According to PBEsol on r2SCAN+rVV10 geometries, a free-standing (100) film of 6 cation layers cut from body-centred tetragonal (P42/mnm) AlN (indexed on a 5.3 × 5.3 × 3.1 Å cell, 2×1 cell, with 3 H2O taken up on each face per 33 Å² cell) (remark: not checked against measurements) has an energy relative to bulk wurtzite (P63mc) and isolated H₂O at 0 K of -215.4 meV per cation and a relative energy of the parent bulk structure with respect to wurtzite (P63mc) of 76.8 meV per cation.